With DFT (r2SCAN), we obtain for TiMo6Co (R-3m) a maximum local magnetic moment of 1.71 Bohr magnetons, a saturation magnetisation μ_0M_s of 0.16 T, a spin polarization ratio at the Fermi energy (absolute value) of 7 % and an E(lowest non-FM order) − E(FM) of 46 meV per magnetic atom.
With hybrid DFT (HSE06), we obtain for FeRhO3 (P6_3/mmc) a theoretical Eg (direct) of 2.26 eV, a density of 6.44 g/cm³ and a signed distance to the hull of all other phases (positive above) of 24 meV per atom.
With DFT (r2SCAN), we obtain for ZrGe3 (Pm-3m) a formation energy of -0.08 eV per atom.
Calculations on TiTaNb2C4 (R-3m) with DFT (r2SCAN) yield a density of 8.77 g/cm³, a signed distance to the hull of all other phases (positive above) of 24 meV per atom, a cohesion energy of 7.75 eV per atom and a Fermi-level density of states of 0.34 per eV per atom.